orthorhombic Al3Rh3NiPd2Zn3 (#44) / DFT (r2SCAN) (remark: doubtful: the cell and its end members may not have kept one structure) / energy of mixing from AlRhPdZn and AlRhNiZn in the F-43m structure 2.522 meV/atom